- nitrided SiO2 on Si(001), mean line of the regular Si atoms inside the amorphous SiO2 in a stack: r2SCAN ΔSCF on HSE06 geometries (remark: one small model of the interface; the frozen core made Si's shifts 12% too large in test molecules; includes this model's interface dipole) core-level Si 2p binding-energy shift (relative to the mean line inside the Si) 4.15 eV